DFT results

A (10-11) slab of AlB2-type scandium diboride (slab thickness = 17.1 Å) was studied in r2SCAN, where its E_surf equals 2.45 J/m².

A neutral antimony vacancy (site 3 of 3) in a sheet of S1 Sb6 Te8 (30 atoms per supercell) was studied in HSE06, where its theoretical max. energy gap near E_F equals 1.147 eV and its theoretical E_LUMO − E_HOMO equals 0.000 eV.

Within rev-vdW-DF2, a (100) slab of tetragonal ordered Ga0.2Al0.8N [I-4] (slab thickness = 3.5 Å) is found to have an electron affinity (EA) of 5.12 eV.

orthorhombic Pb3 S2 Se1 [Immm] was studied in LAK (remark: doubtful), where its conduction-band effective mass equals 0.20 mₑ.

Ba2UCoO6 [Fm-3m] was studied in OFR2, where its magnetic moment equals 0.10 μB/atom.

monoclinic ordered Cs1.5Rb0.5AgP0.5As0.5 [Pm] was studied in HSE06, where its theoretical E_g equals 1.59 eV.

Within r²SCAN+rVV10, a sheet of monoclinic Co1 I3 [C2/m] (thickness 1 layer) is found to have an electron affinity (EA) of 4.60 eV.

Within DD-RSH-CAM, monoclinic caesium tetraiodoferrate(III) [P21/c] (remark: not the ground state) is found to have a theoretical max. energy gap near E_F of 3.676 eV, a theoretical E_LUMO − E_HOMO of 3.676 eV and a highest spin moment of any atom of 4.285 μ_B.